Simulation summary

* LaIrAl [Pnma]: DFT-r2SCAN absorption of a small sphere in water (400 to 700 nm) 15 μm²/μm³, absorption of a small sphere in water (700 to 1350 nm) 4.8 μm²/μm³
* Y2Pt3Al4Ge [P-4m2]: DFT-r2SCAN absorption of a small sphere in water (400 to 700 nm) 21 μm²/μm³, absorption of a small sphere in water (700 to 1350 nm) 5.4 μm²/μm³
* PdAg2Au8 [No. 12]: DFT-r2SCAN absorption of a small sphere in water (400 to 700 nm) 29 μm²/μm³, absorption of a small sphere in water (700 to 1350 nm) 3.2 μm²/μm³
* ordered SrRh2Sn0.5Ge1.5 [No. 115]: DFT-r2SCAN absorption of a small sphere in water (400 to 700 nm) 25 μm²/μm³, absorption of a small sphere in water (700 to 1350 nm) 5.5 μm²/μm³
* Hf2BSb [P63/mmc]: DFT-r2SCAN absorption of a small sphere in water (400 to 700 nm) 19 μm²/μm³, absorption of a small sphere in water (700 to 1350 nm) 5.2 μm²/μm³
* BaPd9Ge2 [No. 141]: DFT-r2SCAN absorption of a small sphere in water (400 to 700 nm) 16 μm²/μm³, absorption of a small sphere in water (700 to 1350 nm) 4.8 μm²/μm³
* Ag4Zn [No. 87]: DFT-r2SCAN absorption of a small sphere in water (400 to 700 nm) 36 μm²/μm³, absorption of a small sphere in water (700 to 1350 nm) 0.42 μm²/μm³
* CaRu3B2 [No. 191]: DFT-r2SCAN absorption of a small sphere in water (400 to 700 nm) 21 μm²/μm³, absorption of a small sphere in water (700 to 1350 nm) 5.1 μm²/μm³
* Ag2Au4Ga [C2/m]: DFT-r2SCAN absorption of a small sphere in water (400 to 700 nm) 23 μm²/μm³, absorption of a small sphere in water (700 to 1350 nm) 2.4 μm²/μm³
* VRuBi [No. 129]: r2SCAN+rVV10 absorption of a small sphere in water (400 to 700 nm) 7.7 μm²/μm³, absorption of a small sphere in water (700 to 1350 nm) 3.3 μm²/μm³
* Ti2NiP2 [No. 194]: DFT-r2SCAN absorption of a small sphere in water (400 to 700 nm) 15 μm²/μm³, absorption of a small sphere in water (700 to 1350 nm) 4.8 μm²/μm³
* Sr2Pd6As5 [No. 139]: DFT-r2SCAN absorption of a small sphere in water (400 to 700 nm) 22 μm²/μm³, absorption of a small sphere in water (700 to 1350 nm) 9.1 μm²/μm³
* La4PNTe2 [No. 10]: r2SCAN+rVV10 absorption of a small sphere in water (400 to 700 nm) 8.5 μm²/μm³, absorption of a small sphere in water (700 to 1350 nm) 12 μm²/μm³
* Zr3Ag2Al7 [R-3m]: DFT-r2SCAN absorption of a small sphere in water (400 to 700 nm) 11 μm²/μm³, absorption of a small sphere in water (700 to 1350 nm) 4.2 μm²/μm³
* Au5InTe [No. 123]: DFT-r2SCAN absorption of a small sphere in water (400 to 700 nm) 21 μm²/μm³, absorption of a small sphere in water (700 to 1350 nm) 3.7 μm²/μm³
* LaCuP [No. 187]: DFT-r2SCAN absorption of a small sphere in water (400 to 700 nm) 14 μm²/μm³, absorption of a small sphere in water (700 to 1350 nm) 4.3 μm²/μm³
* SrIr2CuGa4 [R-3m]: DFT-r2SCAN absorption of a small sphere in water (400 to 700 nm) 23 μm²/μm³, absorption of a small sphere in water (700 to 1350 nm) 4.9 μm²/μm³
* RbYCu2Sb2 [No. 164]: r2SCAN+rVV10 absorption of a small sphere in water (400 to 700 nm) 14 μm²/μm³, absorption of a small sphere in water (700 to 1350 nm) 1.7 μm²/μm³
* HoFeSi [No. 129]: DFT-r2SCAN absorption of a small sphere in water (400 to 700 nm) 18 μm²/μm³, absorption of a small sphere in water (700 to 1350 nm) 6.4 μm²/μm³
* Hf6NbAl5 [Cmmm]: DFT-r2SCAN absorption of a small sphere in water (400 to 700 nm) 13 μm²/μm³, absorption of a small sphere in water (700 to 1350 nm) 4.2 μm²/μm³
* Ni2SnSe3 [No. 166]: r2SCAN+rVV10 absorption of a small sphere in water (400 to 700 nm) 17 μm²/μm³, absorption of a small sphere in water (700 to 1350 nm) 5.1 μm²/μm³
* Zr12CuAl3 [No. 123]: DFT-r2SCAN absorption of a small sphere in water (400 to 700 nm) 14 μm²/μm³, absorption of a small sphere in water (700 to 1350 nm) 3.9 μm²/μm³
* WMoNiP3 [No. 12]: DFT-r2SCAN absorption of a small sphere in water (400 to 700 nm) 13 μm²/μm³, absorption of a small sphere in water (700 to 1350 nm) 4.8 μm²/μm³
* SrCu5P2 [No. 71]: DFT-r2SCAN absorption of a small sphere in water (400 to 700 nm) 15 μm²/μm³, absorption of a small sphere in water (700 to 1350 nm) 14 μm²/μm³
* Sc3RhGa12 [No. 123]: DFT-r2SCAN absorption of a small sphere in water (400 to 700 nm) 11 μm²/μm³, absorption of a small sphere in water (700 to 1350 nm) 3.4 μm²/μm³
* Cu5Au6Zn [No. 71]: DFT-r2SCAN absorption of a small sphere in water (400 to 700 nm) 30 μm²/μm³, absorption of a small sphere in water (700 to 1350 nm) 0.99 μm²/μm³
* Sr2LaZn6 [P6/mmm]: DFT-r2SCAN absorption of a small sphere in water (400 to 700 nm) 43 μm²/μm³, absorption of a small sphere in water (700 to 1350 nm) 4.6 μm²/μm³
* Zr4Rh [No. 9]: DFT-r2SCAN absorption of a small sphere in water (400 to 700 nm) 14 μm²/μm³, absorption of a small sphere in water (700 to 1350 nm) 3.7 μm²/μm³
* Zr2Ru5InSi2 [No. 127]: DFT-r2SCAN absorption of a small sphere in water (400 to 700 nm) 9.2 μm²/μm³, absorption of a small sphere in water (700 to 1350 nm) 2.9 μm²/μm³
* Hf2Zn2In [No. 127]: DFT-r2SCAN absorption of a small sphere in water (400 to 700 nm) 13 μm²/μm³, absorption of a small sphere in water (700 to 1350 nm) 4.0 μm²/μm³
* Sc5Mg2Cu2Ag [P4/mbm]: DFT-r2SCAN absorption of a small sphere in water (400 to 700 nm) 25 μm²/μm³, absorption of a small sphere in water (700 to 1350 nm) 7.1 μm²/μm³
* ordered CaMg0.2Zn0.8 [No. 123]: DFT-r2SCAN absorption of a small sphere in water (400 to 700 nm) 33 μm²/μm³, absorption of a small sphere in water (700 to 1350 nm) 7.7 μm²/μm³